Calculated properties

Within r2SCAN with HSE06 band edges, antisite F on the O sublattice in LiHo₃Ge₂O₈F₂ [C2/c, #15] (site 8f at 0.23 0.41 0.67) is found to have an E_ZPL (hole capture, initial charge -1) of 4.07 eV, a relaxation energy for hole capture in charge state -1 of 1.58 eV, a mean energy of the phonons coupled to hole capture by a centre of charge -1 of 59 meV, a S (Huang–Rhys, lower bound) for h⁺ capture at q = -1 of 26.8, a classical barrier ΔE_b for non-radiative hole capture in the -1 charge state of 0.99 eV and a PL band maximum ħω_max for radiative capture of a VBM hole in charge state -1 of 2.50 eV.
Within r2SCAN with HSE06 band edges, Mg vacancy in MgO2 [Pa-3] (remark: further charges may be stable) is found to have a ZPL of the conduction-band-to-defect transition (initial charge state -1) of 3.88 eV, a relaxation energy for electron capture in charge state -1 of 0.55 eV, an average vibrational quantum for electron capture by a centre of charge -1 of 81 meV, a lower bound on the Huang–Rhys factor S for electron capture in charge state -1 of 6.8, a classical barrier for nonradiative electron capture in the -1 charge state of 5.08 eV and a luminescence peak if a centre of charge -1 captures an electron radiatively of 3.34 eV.
Within r2SCAN with HSE06 band edges, a C-on-O substitution in BaTi₂O₅ [Pnma, #62] (site 4c at 0.33 0.25 0.07) (remark: further charges may be stable) is found to have a ZPL of the conduction-band-to-defect transition (initial charge state +4) of 2.36 eV, a relaxation energy for electron capture in charge state +4 of 1.36 eV, a luminescence peak if a centre of charge +4 captures an electron radiatively of 1.00 eV and a 300 K emission peak width (FWHM) for capture of a CBM electron by the +4 charge state of 0.68 eV.
A F vacancy defect in BaSb₂F₁₂ [P1̄, #2] (site 2i at 0.46 0.78 0.09) was studied in r2SCAN+rVV10 with HSE06 band edges (remark: further charges may be stable), where its E_ZPL (hole capture, initial charge 0) equals 4.91 eV, its relaxation energy for hole capture in charge state 0 equals 2.33 eV, its mean energy of the phonons coupled to hole capture by a centre of charge 0 equals 41 meV, its S (Huang–Rhys, lower bound) for h⁺ capture at q = 0 equals 56.7, its classical barrier ΔE_b for non-radiative hole capture in the 0 charge state equals 0.72 eV and its PL band maximum ħω_max for radiative capture of a VBM hole in charge state 0 equals 2.58 eV.
A Te interstitial in Na₁₄Mg₂Te₉ [P3̄, #147] was studied in r2SCAN+rVV10 with HSE06 band edges (remark: further charges may be stable), where its E_ZPL (hole capture, initial charge -1) equals 2.08 eV, its relaxation energy for hole capture in charge state -1 equals 0.89 eV, its PL band maximum ħω_max for radiative capture of a VBM hole in charge state -1 equals 1.19 eV and its emission linewidth at room temperature for hole capture by the -1 charge state equals 0.51 eV.
A N-on-S substitution in paracostibite CoSbS was studied in r2SCAN with HSE06 band edges, where its ZPL of the conduction-band-to-defect transition (initial charge state 0) equals 0.54 eV, its relaxation energy for electron capture in charge state 0 equals 0.31 eV, its average vibrational quantum for electron capture by a centre of charge 0 equals 31 meV, its lower bound on the Huang–Rhys factor S for electron capture in charge state 0 equals 10.0 and its classical barrier for nonradiative electron capture in the 0 charge state equals 0.04 eV.
Within r2SCAN+rVV10 with HSE06 band edges, a Sr vacancy defect in SrCa₂Se₃ [P3̄m1, #164] is found to have a ZPL of the conduction-band-to-defect transition (initial charge state -1) of 2.15 eV, a relaxation energy for electron capture in charge state -1 of 0.46 eV, an average vibrational quantum for electron capture by a centre of charge -1 of 23 meV, a lower bound on the Huang–Rhys factor S for electron capture in charge state -1 of 20.0, a classical barrier for nonradiative electron capture in the -1 charge state of 1.53 eV and a luminescence peak if a centre of charge -1 captures an electron radiatively of 1.68 eV.
A F vacancy defect in β-YF₃ (site 8d at 0.17 0.56 0.88) was studied in DD-RSH-CAM (remark: further charges may be stable), where its E_ZPL (hole capture, initial charge 0) equals 9.91 eV, its relaxation energy for hole capture in charge state 0 equals 1.93 eV, its mean energy of the phonons coupled to hole capture by a centre of charge 0 equals 43 meV, its S (Huang–Rhys, lower bound) for h⁺ capture at q = 0 equals 44.5, its classical barrier ΔE_b for non-radiative hole capture in the 0 charge state equals 8.22 eV and its PL band maximum ħω_max for radiative capture of a VBM hole in charge state 0 equals 7.98 eV.
Within r2SCAN with HSE06 band edges, a Li-on-Mg substitution in MgSnN₂ [I4̄2d, #122] is found to have a ZPL of the conduction-band-to-defect transition (initial charge state 0) of 1.35 eV, a relaxation energy for electron capture in charge state 0 of 0.53 eV, an average vibrational quantum for electron capture by a centre of charge 0 of 49 meV, a lower bound on the Huang–Rhys factor S for electron capture in charge state 0 of 10.9, a classical barrier for nonradiative electron capture in the 0 charge state of 0.32 eV and a luminescence peak if a centre of charge 0 captures an electron radiatively of 0.82 eV.
O vacancy in Bi(HSeO3)(SeO3) [Cc] (site 4a at 0.22 0.33 0.62) was studied in r2SCAN+rVV10 with HSE06 band edges (remark: further charges may be stable), where its ZPL of the conduction-band-to-defect transition (initial charge state +1) equals 2.88 eV, its relaxation energy for electron capture in charge state +1 equals 1.09 eV, its average vibrational quantum for electron capture by a centre of charge +1 equals 58 meV, its classical barrier for nonradiative electron capture in the +1 charge state equals 0.74 eV, its luminescence peak if a centre of charge +1 captures an electron radiatively equals 1.79 eV and its 300 K emission peak width (FWHM) for capture of a CBM electron by the +1 charge state equals 0.66 eV.
Within r2SCAN with HSE06 band edges, Pt on Zr's site in ZrO2 [Pca21] is found to have an E_ZPL (hole capture, initial charge -1) of 2.85 eV, a relaxation energy for hole capture in charge state -1 of 1.39 eV, a mean energy of the phonons coupled to hole capture by a centre of charge -1 of 44 meV, a S (Huang–Rhys, lower bound) for h⁺ capture at q = -1 of 31.5, a classical barrier ΔE_b for non-radiative hole capture in the -1 charge state of 0.38 eV and a PL band maximum ħω_max for radiative capture of a VBM hole in charge state -1 of 1.46 eV.
O vacancy in InSiO3 [P-31m] was studied in r2SCAN with HSE06 band edges, where its E_ZPL (hole capture, initial charge +1) equals 2.32 eV, its relaxation energy for hole capture in charge state +1 equals 1.30 eV, its mean energy of the phonons coupled to hole capture by a centre of charge +1 equals 44 meV, its classical barrier ΔE_b for non-radiative hole capture in the +1 charge state equals 0.20 eV, its PL band maximum ħω_max for radiative capture of a VBM hole in charge state +1 equals 1.02 eV and its emission linewidth at room temperature for hole capture by the +1 charge state equals 0.68 eV.
Within r2SCAN with HSE06 band edges, antisite Ga on the Ca sublattice in Ca₃Ga₂N₄ [C2/c, #15] (site 4e at 0 0.1 0.25) is found to have an E_ZPL (hole capture, initial charge 0) of 2.07 eV, a relaxation energy for hole capture in charge state 0 of 0.80 eV, a mean energy of the phonons coupled to hole capture by a centre of charge 0 of 49 meV, a S (Huang–Rhys, lower bound) for h⁺ capture at q = 0 of 16.3, a classical barrier ΔE_b for non-radiative hole capture in the 0 charge state of 0.50 eV and a PL band maximum ħω_max for radiative capture of a VBM hole in charge state 0 of 1.26 eV.
Antisite As on the In sublattice in luzonite-type In₀.₇₅Ga₀.₂₅As [P4̄3m, #215] was studied in r2SCAN+rVV10 with HSE06 band edges (remark: further charges may be stable), where its E_ZPL (hole capture, initial charge +1) equals 0.32 eV, its relaxation energy for hole capture in charge state +1 equals 0.14 eV, its mean energy of the phonons coupled to hole capture by a centre of charge +1 equals 21 meV, its S (Huang–Rhys, lower bound) for h⁺ capture at q = +1 equals 6.5 and its classical barrier ΔE_b for non-radiative hole capture in the +1 charge state equals 0.06 eV.
O vacancy in RbLiMoO4 [Cc] (site 4a at 0.12 0.06 0.78) was studied in r2SCAN with HSE06 band edges, where its ZPL of the conduction-band-to-defect transition (initial charge state +1) equals 3.11 eV and its relaxation energy for electron capture in charge state +1 equals 2.52 eV.
Within r2SCAN with HSE06 band edges, a W-on-Ga substitution in ZB GaAs is found to have an E_ZPL (hole capture, initial charge 0) of 0.88 eV, a relaxation energy for hole capture in charge state 0 of 0.08 eV, a PL band maximum ħω_max for radiative capture of a VBM hole in charge state 0 of 0.79 eV and an emission linewidth at room temperature for hole capture by the 0 charge state of 0.16 eV.